First-principles data

[DFT-LDA] ordered MoS0.5Te1.5 [No. 156], P3m1-ordered, unlike-pair fraction 18%: cell volume per atom = 22.1 A^3/atom
[DFT (PBEsol)] Ca2Au3P [R-3m]: formation enthalpy = -0.59 eV/atom